According to DFT (PBEsol), HgSnBi₂ [P4/mmm] has a D(E) averaged from about 0.4 eV below to about 0.4 eV above EF of 0.564 states/eV per atom.
According to GFN1-xTB (tight binding), Ag8Ga [I4/mmm] (remark: without LO-TO splitting) has an ω_max(Γ) of 151 1/cm.
According to DFT (r2SCAN), In₃AlP₃As [Pmm2] (on the lattice of Ga3AlP3As) has an arithmetic mean of the Voigt and Reuss shear moduli of 28.98 GPa, a polycrystalline Young's modulus (Hill) of 81.45 GPa, a Poisson's ratio from the Hill-averaged bulk and shear moduli of 0.405, a vL (polycrystal) of 5.821 km s⁻¹ and a polycrystalline shear wave velocity of 2.326 km s⁻¹.
According to DFT (r2SCAN), AgNa2AsS4 [Pmn21] has an atomic volume of 25 Å^3/atom.
According to hybrid DFT (HSE06), InB₂N₂Sb [P3m1] has a calculated band-gap energy of 0.0 eV.
According to DFT (PBEsol), SrCaMg₂Zn₂Ge₄ [C222] (+1% uniaxial strain along [001]) (remark: doubtful) has a D(E) averaged from about 0.2 eV below to about 0.2 eV above EF of 0.340 states/eV per atom.
At the TM level, Mo3Al2C [P4132] (+3% biaxial strain in the (110) plane, other dimensions held) shows a D(E) averaged from about 0.4 eV below to about 0.4 eV above EF of 0.669 states/eV per atom.
At the SevenNet-l3i5 (machine-learned potential) level, BeSiSb₂ [Aem2] shows an arithmetic mean of the Voigt and Reuss shear moduli of 26.62 GPa, a polycrystalline Young's modulus (Hill) of 70.93 GPa, a highest zone-center phonon frequency of the computed cell of 507.5 1/cm, an energy relative to the I4̄2d ordering of 17.85 meV per atom, a Poisson's ratio from the Hill-averaged bulk and shear moduli of 0.332 and a vL (polycrystal) of 4.737 km s⁻¹.